neutral Ta atom interacting with a neutral Au atom in vacuum, minimum-energy electronic state among those found by scalar-relativistic r²SCAN => energy of the next electron configuration found above the lowest (1.6 Å apart) 0.17 eV, energy of the next electron configuration found above the lowest (1.8 Å apart) 0.08 eV, energy of the next electron configuration found above the lowest (2 Å apart) 0.16 eV, energy of the next electron configuration found above the lowest (2.2 Å apart) 0.07 eV
HfO2 [Pca21], Ta on Hf's site, net spin 2 μB at charge -1 and 1 μB at charge -2 by HSE06 + one-dimensional multiphonon theory (remark: one charge is never the lowest (negative U); from an extrapolated curve; such values missed their lab check badly, and real capture can be far faster) => direct multiphonon capture cross-section at 300 K (electron capture at charge -1) 2.6e-23 cm², direct multiphonon capture cross-section at 450 K (electron capture at charge -1) 7.6e-21 cm², direct multiphonon capture coefficient at 300 K (electron capture at charge -1) 2.2e-16 cm³/s, activation energy of the capture cross-section near 300 K (electron capture at charge -1) 0.43 eV
AlF2I adsorbed on the Al-terminated Al3Ti(110) surface by RPBE//rev-vdW-DF2 (remark: the same calculation in rev-vdW-DF2 missed its lab check) => adsorption energy (negative if bound) -1.53 eV, formation energy (against Al(s), HF(g), HI(g) and H2(g)) -4.76 eV
N_O in amorphous Ga-Zn oxide (Ga:Zn = 2:1), charge -1, as a nitride ion, with N bonded to Ga at 1.90 Å, Zn at 1.92 Å, Zn at 1.92 Å, Ga at 1.95 Å by r2SCAN (remark: a learned potential made the glass) => highest harmonic wavenumber of the defect's atoms, with the host held 719 cm-1, Bader charge of that N -1.59 e